- Sr₂SnPbSi (space group Pm): DFT (PBEsol) mean atomic volume 30.1 Å3/atom
- CdInAlSe₃Te (space group P1), uniaxial strain ε = +2.4% along [100]: DFT (PBEsol) (remark: doubtful) static relative permittivity 11.0
- CaPtP (space group P6₃/mmc): DFT (PBEsol) bulk elastic modulus 101 GPa
- Au₂CuSbS₄ (space group I4̄2m): DFT (r2SCAN) (remark: without LO-TO splitting) highest-frequency Γ mode without LO–TO splitting 285 1/cm
- TiIrAl₅ (space group P4/mmm): DFT (r2SCAN) density ρ 5.513 g/cm³, mean distance to the closest neighbouring atom 2.584 Å, lattice parameter along the a axis 4.141 Å, lattice constant c 6.586 Å, mean Ir-site bond distance (CN = 8) 2.492 Å
- BaNiZn (space group P6̄m2): DFT (PBEsol) min. optical phonon freq. at Γ (imag. as negative) 90.80 1/cm, phonon-limited basal-plane resistivity at 300 K 22.36 μΩ cm, c-axis electron-phonon resistivity at 300 K 30.53 μΩ cm, λep 0.274, 300 K electron mean free path 8.959 nm
- Ca₂LaNbO₆ (space group C2/m): DFT (PBEsol) directionally averaged hole effective mass (harmonic mean) 2.147 m_0, GH 50.62 GPa, Young's modulus (Voigt–Reuss–Hill average) 135.1 GPa, VRH Poisson's ratio 0.335, polycrystalline longitudinal sound velocity 6.500 km/s
- CsAgHfF6 (space group P312), +6.75% shear strain between [1-100] and [11-20]: DFT-LDA strain-induced change in total energy 0.262 meV/atom, shear stress 0.128 GPa
- ordered Cd₀.₈Zn₀.₂S₀.₆Te₀.₄ (space group R3m): SevenNet-0+D3(BJ) (machine-learned potential) elastic constant C44 7.93 GPa, VRH Poisson's ratio 0.400, polycrystalline longitudinal sound velocity 3.487 km/s, transverse sound velocity vt of the polycrystalline aggregate 1.425 km/s, Debye temperature from elastic constants 159.3 K
- CsKPbF₆ (space group P3m1), -2% (0001) biaxial strain: OFR2 strain-induced change in total energy 2.184 meV/atom, avg. in-plane stress (+ = tension) -1.044 GPa
- ordered Ga₀.₇₅Al₀.₂₅N (space group Cm): DFT (PBEsol) (remark: without LO-TO splitting) highest-frequency Γ mode without LO–TO splitting 851 1/cm
- K₂SCl₄Br₂ (space group I4/m): DFT (PBEsol) elastic constant C33 19.98 GPa, elastic constant C44 5.83 GPa, VRH Poisson's ratio 0.317, polycrystalline longitudinal sound velocity 2.794 km/s, transverse sound velocity vt of the polycrystalline aggregate 1.447 km/s, Debye temperature from elastic constants 161.4 K
- ordered Mg₀.₅Hg₀.₂₅Zn₀.₂₅Te (space group Pmm2), +0.8% (100) biaxial strain: DFT (r2SCAN) static relative permittivity 11.2
- TaRu3Ge2 (space group P4/mmm): DFT (r2SCAN) (remark: without LO-TO splitting) highest-frequency Γ mode without LO–TO splitting 255 1/cm
- YGaTe₃ (space group Cmc2₁): r²SCAN+rVV10 mean atomic volume 34.0 Å3/atom
- Ag₂LiInBr₂Cl₄ (space group P1): DFT (PBEsol) mean atomic volume 24.4 Å3/atom
- SnSTe (space group P63mc), +1% uniaxial strain along [1-100]: r²SCAN+D3(BJ) mean atomic volume 27.2 Å3/atom
- TiVRu₂Si₄ (space group P4/mmm): optB86b-vdW (remark: doubtful: it includes the strain energy of another functional's geometry) ΔHf -0.42 eV/atom
- AgIn (space group P1̄): hybrid DFT (HSE06) (remark: doubtful) average vF 10.83 10⁵ m/s
- Ba₂ScZrO₆ (space group Fm3̄m): DFT (r2SCAN) min. optical phonon freq. at Γ (imag. as negative) 82.34 1/cm
- ordered Sn₀.₅Si₀.₅O₂ (space group Pnc2): DFT (PBEsol) electron effective mass 0.27 m_0
- SrCaSbI (space group R3m): WC calculated bandgap energy 1.18 eV
- Al₂Si₂O₇ (space group C2/m): HSE06+BSE binding energy of the lowest zero-momentum exciton 0.734 eV, photon energy of the first optically allowed exciton resonance 6.631 eV, refractive index at λ = 589 nm from the Bethe–Salpeter equation 1.720; vs expt.: Al2Si2O7 (high-pressure phase): refractive index 1.757 (at 589 nm, mean index, synthesised above about 100 kbar, possible OH content)
- ordered Sr₂BO₃Br₀.₅Cl₀.₅ (space group P3m1): MACE-MPA-0+D3(BJ) (machine-learned potential) ΔHf -3.01 eV/atom